{"compound": "Cd4As3P5", "space_group": "P1", "method": "r²SCAN", "computed E_g [eV]": 1.51}
{"compound": "orthorhombic C2F3N", "space_group": "Cmc21, No. 36", "system": "at 3 GPa", "method": "TASK", "remark": "doubtful", "direction-averaged hole mass m_h (harmonic mean) [m_e]": 6.011}